Computed values

| Crystal | Symmetry | System | Method | Remark | Result |
|---|---|---|---|---|---|
| Se vacancy with added 2 H near the interface of amorphous Al2O3 on monolayer WSe2 | - | defect depth 1.6 Å from interface 1, host monolayer WSe₂ | r²SCAN+rVV10 | one site in one model; includes a wider rearrangement of the stack; the same calculation in HSE06 missed its lab check | transition level above valence band of monolayer WSe2 (+2/+1) 0.23 eV; transition level above valence band of monolayer WSe2 (+1/0) 0.80 eV; transition level above valence band of monolayer WSe2 (0/-1) 1.10 eV; transition level above valence band of monolayer WSe2 (0/-2) 1.09 eV; transition level above valence band of monolayer WSe2 (-1/-2) 1.09 eV |
| S at the coincidence interface of Ru(0001) with TiN(001) | - | one solute atom per 1.01 nm², matched at 16:11 surface cells, rotated by 4.3°, TiN strained by 3.1% and -0.2% | PBEsol | not checked against measurements; an idealized interface, with no sites tried inside the TiN | segregation energy from a substitutional site in bulk Ru (negative if bound) (most stable site) -2.45 eV |
| TiSi | No. 62 | interstitial Mg diffusion, axes b < c < a | RPBE on r²SCAN geometries | not checked against measurements | migration barrier (along [010]) 1.71 eV; migration barrier (in all three dimensions) 1.73 eV; solution energy at the highest saddle (against bulk Mg) 7.00 eV; energy of the true interstitial above the lowest form, where it takes a host atom's site 0.39 eV; migration barrier as a true interstitial, never resting on a host atom's site 1.32 eV |
| bare Ge(100), with buckled dimers (p(2×2)) | - | Sn atom (bonded to 4 N) of intact adsorbed Sn(NMe2)4, coverage 0.78 per nm² | r²SCAN ΔSCF on r²SCAN+rVV10 geometries | not checked against measurements; at best metastable, as a reacted form is lower | initial-state part of the Sn 3d5/2 shift (relative to Sn bonded to 4 N in gaseous Sn(NMe2)4) 2.27 eV |
| amorphous InGaZnO4 | - | Ga atom (with a share of the trapped electrons; neighbours O at 1.94, 1.95 and 1.97 Å; nearest metal Zn at 2.44 Å; 1.47 Å from the defect) at an O vacancy with one H 3.4 Å away (charge -1; as H on metal; the missing O was bonded to 3 In and 1 Ga; the metals nearest to the vacant site are Ga at 1.5 Å, Zn at 1.9 Å, Ga at 2.2 Å, Zn at 3.2 Å and Ga at 3.3 Å) | r²SCAN ΔSCF | not checked against measurements; a learned potential made the glass; metals trap two of the electrons, and in HSE06 such forms are almost never as stable as charge +1; without the cell's charged background, about 0.2 eV higher per unit of positive charge | core-level Ga 2p binding-energy shift (relative to its element's mean in the defect-free film) -0.23 eV |
| 4H-SiC | - | B_Si-Cl_C pair, 4H polytype, charge -1, spin 1/2, on the hexagonal site of C and the quasi-cubic site of Si, about C1 symmetry, nucleus: Si with 3 C at 1.83 to 1.84 Å and 1 Cl at 2.44 Å, with the most spin | HSE06 | the isotropic part lacks core polarization | isotropic ²⁹Si hyperfine coupling a -107 MHz; axial ²⁹Si hyperfine coupling b (A∥ = a + 2b) -41.6 MHz |
| fluorinated anatase TiO₂(001) slab with 4.7 terminal F nm⁻², in which 2.3 O nm⁻² have been exchanged, each for 2 F | - | lateral cell area of 1.28 nm² | r²SCAN+rVV10 | a rebuilt layer, which a real surface needn't reach | mean Bader charge (added F bonded to 2 Ti) -0.72 e; mean F-Ti bond length (added F bonded to 2 Ti) 1.993 Å |
| amorphous Ga-Zn oxide (Ga:Zn = 1:2) | - | O atom (bonded to 2 Ga and 1 Zn at 1.84 to 1.94 Å), defect-free, quenched sample 4 | r²SCAN with semicore states | such values missed their lab check; a learned potential made the glass | quadrupole coupling C_Q of ¹⁷O 5.58 MHz |